First-principles data

Hf diffusion along the coincidence interface of Cu(111) with bcc Ta(110), coincidence lattice with 14:10 surface cells, θ = 10.2°, ε(Ta) = 3.1%, -2.7% | r²SCAN (remark: this method missed its lab check; an idealized interface) | E_segr vs the solute in its ground-state site in bulk Cu (<0 = bound) -0.42 eV